- reaction IF4(g) → IF3(g) + F(g): ωB97M-V//ωB97X-D3(BJ) (remark: not checked against measurements) bond dissociation energy at 0 K 1.82 eV
- LuNiC2 [Amm2], crystal structure from r²SCAN, cell edges a, b, c in order of increasing length: r²SCAN+SOC + Boltzmann transport with a constant mean free path (remark: the same calculation in r2SCAN missed its lab check; the lattice has imaginary phonons at 295 K in one or more functionals; so anisotropic that a polycrystal's value can lie far from the mean) single-band carrier concentration at 295 K from the absolute value of the mean R_H 0.805 ×10²² cm⁻³, μ_Hall/ℓ (T = 295 K, MFP ℓ in nm) 3.69 cm²/(V s)
- the reaction CH* → C* + H* on Ni(111): harmonic transition-state theory on r²SCAN+rVV10//rev-vdW-DF2 (remark: the same calculation in rev-vdW-DF2 missed its lab check on barriers) log₁₀ of the forward rate constant k_f (s⁻¹) at 200 °C 1.0, log₁₀ of the forward rate constant k_f (s⁻¹) at 300 °C 3.2, log₁₀ of the forward rate constant k_f (s⁻¹) at 400 °C 4.7, log10 of the backward rate constant in site⁻¹ s⁻¹ at 300 °C and unit coverages 6.3
- substitutional Ta on the Pt site in freestanding 1T-PtSe2 monolayer: HSE06 (remark: the spin is unsure; may be a broken-symmetry spin state; such sites, shapes and spins missed their lab check) total magnetic moment (spin only) in charge state -1 0.0 μ_B
- conversion of gas-phase MoI4 to solid elemental molybdenum and 2 equiv of I2 gas: ωB97M(2) with measured sublimation enthalpies (remark: the same calculation in ωB97M-V missed its lab check) reaction enthalpy at 298 K 0.75 eV
- the reaction CH3CHCH* → CH3CCH* + H* on Al-terminated Al3Ta(110): optB88-vdW//rev-vdW-DF2 (remark: the same calculation in rev-vdW-DF2 missed its lab check) E_a from the adsorbed reactant 1.15 eV
- H adsorbed on clean Rh(111), coverage 4.0 nm⁻², periodic surface cell, 0.75 nm² in area: r²SCAN+rVV10 (remark: r2SCAN+rVV10's magnetism here may be an artefact) avg. Bader partial charge prior to modification, surface Rh binding 1 added H -0.05 e, final-state mean Bader charge of surface rhodium bonded to 1 added H 0.01 e, initial mean bond distance to back-bonded Rh neighbors, intact bonds, for surface Rh that takes up 1 added H 2.668 Å, average length of the unbroken Rh–Rh back bonds after surface modification, for surface Rh atoms with 1 added H attached 2.673 Å
- Si(001)-(2×1):H, reaction Si3H8(g) + H* → SiH3* + Si2H6(g) (exchange with a surface group; the molecule's Si atom gives one of its own H atoms to the leaving group, and takes the surface's) at a surface Ge atom next to Si, slab model with a 2.36 nm² lateral cell: RPBE//r²SCAN+rVV10 (remark: not checked against measurements) transition-state energy relative to the adsorbed state 1.75 eV, transition-state energy relative to the separated reactants 2.12 eV, reverse barrier height with respect to the products in their adsorbed state 1.88 eV, overall energy barrier including desorption (largest rise from any state to a later one) 2.12 eV